Simulation summary

Crystal & System & Theory & Remark & Result \\
\hline
amorphous InGaZnO4 (cooled at 3 K/ps) & O atom (bonded to 2 In, 1 Ga and 1 Zn; 3.95 Å from the defect) at interstitial H (charge -1; as H on metal; nearest metals Zn at 1.7 Å, In at 1.8 Å, In at 2.8 Å, Ga at 3.3 Å and Zn at 3.5 Å) & HSE06 on r²SCAN geometries & such values missed their lab check; a learned potential made the glass; usually not the lowest form at this charge & NQCC C_Q for ¹⁷O -3.05 MHz \\
low-density non-crystalline SiO$_2$ & one N2 molecule, at one cell's lowest site, centred 3.26 Å from the nearest atom of the undisturbed glass, closest contact N to O 3.26 Å & rev-vdW-DF2 on r²SCAN+rVV10 geometries & not checked against measurements; the glass is a bond-switching model & solution energy E$_{sol}$ (gas-phase reference, negative = bound) -0.25 eV \\